First-principles data

At the ωB97X-D3(BJ) level, the transition state of the gas-phase ligand exchange Rh(CH3)F5 + Al(CH3)3 → Rh(CH3)2F4 + Al(CH3)2F (quartet path, step 2 of 2) shows an absolute frequency of the imaginary mode of 78 cm-1, a bond length d_F–Al of the additional bond between the two reacting species of 1.89 Å, a F-Al Mayer bond order (extra bond between the reactants) of 0.41, a Hirshfeld group charge Q of the atoms originating from the first reactant of -0.10 e and a net spin population on the first reactant fragment of 2.13.
According to ωB97X-D3(BJ), the gas-phase ligand-exchange TS for SnH2Cl2 + SiH4 → SnH3Cl + SiH3Cl (singlet path) has an absolute frequency of the imaginary mode of 291 cm-1, a bond length d_Sn–Si of the additional bond between the two reacting species of 3.09 Å, a Sn-Si Mayer bond order (extra bond between the reactants) of 0.21 and a Hirshfeld group charge Q of the atoms originating from the first reactant of -0.05 e.
According to ωB97X-D3(BJ), the transition state of the gas-phase insertion Ti(N(CH3)2)2Cl2 + SiF2 → Ti(N(CH3)2)2(SiClF2)Cl (singlet path) has an absolute frequency of the imaginary mode of 137 cm-1 and a Hirshfeld group charge Q of the atoms originating from the first reactant of 0.09 e.
At the B3LYP-D4/C-PCM level, the first transition state in the aqueous cleavage of the Ti-N bond of Ti(OH)3-NHTi(OH)3 (a cluster model of the oxidised surface of a nitride of Ti) by HF2⁻ (3 further explicit waters, etchant at 1 mol/L, a path on which the metal first binds the new group; at this point: Ti-F forms) shows an imaginary-mode frequency νi (magnitude) of 157 cm-1, a d(Ti–F) of the forming bond of 2.390 Å and an entering group–reaction centre–leaving group angle of 97 degrees.
According to ωB97X-D3(BJ), the first-order saddle point of the gas-phase OAT reaction Ir(CH2CHCH2)(CO)2 + N2O -> IrO(CH2CHCH2)(CO)2 + N2 (singlet path, step 2 of 2) has an absolute frequency of the imaginary mode of 714 cm-1, a bond length d_Ir–N of the additional bond between the two reacting species of 3.87 Å, an Ir-N Mayer bond order (extra bond between the reactants) of 0.12 and a Hirshfeld group charge Q of the atoms originating from the first reactant of 0.23 e.
According to ωB97X-V, the gas-phase ligand-exchange TS for ReCl5 + BH3 → ReHCl4 + BH2Cl (triplet path, step 1 of 2) has an absolute frequency of the imaginary mode of 104 cm-1, a Hirshfeld group charge Q of the atoms originating from the first reactant of 0.14 e and a net spin population on the first reactant fragment of 2.00.
According to ωB97X-D3(BJ), the transition state of the gas-phase protolysis Ni(CH2CHCH2)Cp + PH3 → Ni(CH2CHCH2)(PH2) + CpH (singlet path) has an absolute frequency of the imaginary mode of 1162 cm-1, a bond length d_C–P of the additional bond between the two reacting species of 2.92 Å, a C-P Mayer bond order (extra bond between the reactants) of 0.15 and a Hirshfeld group charge Q of the atoms originating from the first reactant of -0.04 e.
According to ωB97X-D3(BJ), the abstraction TS for GeCl2(g) + SiCl3(g) → GeCl(g) + SiCl4(g) (doublet path) has an absolute frequency of the imaginary mode of 46 cm-1, a bond length d_Ge–Si of the additional bond between the two reacting species of 2.59 Å, a Ge-Si Mayer bond order (extra bond between the reactants) of 0.55, a Hirshfeld group charge Q of the atoms originating from the first reactant of 0.03 e and a net spin population on the first reactant fragment of 0.64.
At the ωB97X-D3(BJ) level, the gas-phase ligand-exchange TS for PtHCl(CO)2 + SiH4 → PtH2(CO)2 + SiH3Cl (singlet path, step 1 of 2) shows an absolute frequency of the imaginary mode of 167 cm-1, a bond length d_Pt–Si of the additional bond between the two reacting species of 2.64 Å, a Pt-Si Mayer bond order (extra bond between the reactants) of 0.33 and a Hirshfeld group charge Q of the atoms originating from the first reactant of 0.01 e.
According to ωB97X-D3(BJ), the transition state of the gas-phase reaction Ru(C2H5)Cp(CO)2 + Si(O)(OSiH3)2 → Ru(OSi(OSiH3)2(CH2CH3))Cp(CO)2 (singlet path, step 1 of 2; second reactant: a molecular model of a silanone, which is an Si=O; surface modeled: silica) has an absolute frequency of the imaginary mode of 118 cm-1 and a Hirshfeld group charge Q of the atoms originating from the first reactant of 0.34 e.
According to ωB97X-D3(BJ), the first-order saddle point on the gas-phase protolysis pathway from Ta(CH3)Cl2I2 + HI to TaCl2I3 + CH4 (singlet path) has an absolute frequency of the imaginary mode of 201 cm-1 and a Hirshfeld group charge Q of the atoms originating from the first reactant of -0.07 e.
According to ωB97X-D3(BJ), the gas-phase ligand-exchange TS for Mo(CH2CHCH2)4 + AlH3 → MoH(CH2CHCH2)3 + AlH2(CH2CHCH2) (singlet path, step 1 of 2) has an absolute frequency of the imaginary mode of 104 cm-1 and a Hirshfeld group charge Q of the atoms originating from the first reactant of 0.29 e.
According to ωB97X-D3(BJ), the transition state of the gas-phase abstraction Ir(EtCp)(CO)2 + OH → Ir(cyclo[C(CH2CH2)CHCHCHCH])(CO)2 + H2O (doublet path) has an absolute frequency of the imaginary mode of 1232 cm-1, a Hirshfeld group charge Q of the atoms originating from the first reactant of 0.16 e and a net spin population on the first reactant fragment of 0.40.
According to ωB97X-D3(BJ), the abstraction TS for NbF5(g) + GeH3(g) → NbF4(g) + GeH3F(g) (doublet path) has an absolute frequency of the imaginary mode of 155 cm-1, a bond length d_Nb–Ge of the additional bond between the two reacting species of 2.81 Å, a Nb-Ge Mayer bond order (extra bond between the reactants) of 0.54, a Hirshfeld group charge Q of the atoms originating from the first reactant of -0.21 e and a net spin population on the first reactant fragment of 0.56.
At the ωB97X-D3(BJ) level, the gas-phase silyl-transfer TS leading from the reactants SnCl2 and Si2Cl6 to the products Sn(SiCl3)Cl and SiCl4 (singlet path) shows an absolute frequency of the imaginary mode of 126 cm-1, a bond length d_Sn–Cl of the additional bond between the two reacting species of 2.69 Å, a Sn-Cl Mayer bond order (extra bond between the reactants) of 0.42 and a Hirshfeld group charge Q of the atoms originating from the first reactant of 0.18 e.
According to ωB97X-D3(BJ), the gas-phase protolysis TS, AlH(CH3)2 + CH3C(O)OH ⟶ AlH(CH3C(O)O)(CH3) + CH4 (singlet path) has an absolute frequency of the imaginary mode of 1028 cm-1 and a Hirshfeld group charge Q of the atoms originating from the first reactant of -0.06 e.